First-principles data

DFT-r2SCAN predicts that YRh<sub>2</sub>Si (Cmcm) has a L* of 80, a CIELAB red-green coordinate a* of 3, a CIELAB b* of 2 and a chroma in the CIE L*a*b* colour space of 3. DFT-HSE06 predicts that Bi<sub>6</sub>MnSe<sub>10</sub> (R-3m) has a calculated E<sub>gap</sub> of 0.88 eV. r2SCAN+U predicts that La3PuO6 (R-3) has a La 5d orbital occupancy per atom of 1.2, an occupied La 5d band center relative to the valence band maximum of -4.60 eV, a La 4f orbital occupancy per atom of 0.2, an occupied La 4f band center relative to the valence band maximum of -3.88 eV, a Pu 6d orbital occupancy per atom of 1.2 and an occupied Pu 6d band center relative to the valence band maximum of -4.69 eV. r2SCAN+U gives Be<sub>3</sub>Fe<sub>4</sub>Si<sub>3</sub>O<sub>12</sub>Se (P2) an energy separation to the next valence band of the same spin of 0.00 eV.